Simulation summary

| compound | system | functional | remark | Gibbs adsorption energy within the harmonic approximation at 200 °C and 10 Pa [eV] | Gibbs adsorption energy within the harmonic approximation at 300 °C and 10 Pa [eV] | Gibbs adsorption energy within the harmonic approximation at 400 °C and 10 Pa [eV] |
|---|---|---|---|---|---|---|
| AlFI2 adsorbed on the Al-terminated NiAl(100) surface | - | rev-vdW-DF2 | this method missed its lab check on binding energies | -1.66 | -1.40 | -1.14 |
| Al(Me-amd)(C2H5)2* on Al-terminated Ni2Al3(10-11) | Me-amd: N,N'-dimethylacetamidinate | optB88-vdW//rev-vdW-DF2 | the same calculation in rev-vdW-DF2 missed its lab check on binding energies | -0.67 | -0.30 | 0.06 |
| adsorbed AlF2I on the Al-terminated ZrAl3(110) slab in the D0₂₃ structure | - | RPBE//rev-vdW-DF2 | the same calculation in rev-vdW-DF2 missed its lab check on binding energies | -0.34 | -0.07 | 0.20 |
| CF2C(OH)CHC(CF3)OH on the Al/Cu-terminated η2-CuAl(001) surface, with a the longest and b the shortest cell axis | - | r2SCAN+rVV10//rev-vdW-DF2 | the same calculation in rev-vdW-DF2 missed its lab check on binding energies | -1.02 | -0.70 | -0.37 |
| SiH2I2 on the Sc/Si-terminated ScSi(010) surface (c < a < b setting) | - | optB88-vdW//rev-vdW-DF2 | the same calculation in rev-vdW-DF2 missed its lab check on binding energies; an adsorbate has partly split; some starts fell apart, so it may be short-lived | -2.17 | -1.92 | -1.66 |
| Co(0001) with adsorbed SiCl3CH3 | - | rev-vdW-DF2 | this method missed its lab check on binding energies | 0.72 | 0.96 | 1.19 |
| CF2CCHC(CF2)OH adsorbed on θ-CuAl2(101) (Al/Cu-terminated) | - | optB88-vdW//rev-vdW-DF2 | the same calculation in rev-vdW-DF2 missed its lab check on binding energies | -0.92 | -0.61 | -0.30 |
| SiClF3 adsorbed on Si-terminated HfSi(210) (axes b < c < a) | - | r2SCAN+rVV10//rev-vdW-DF2 | the same calculation in rev-vdW-DF2 missed its lab check on binding energies | 0.64 | 0.87 | 1.10 |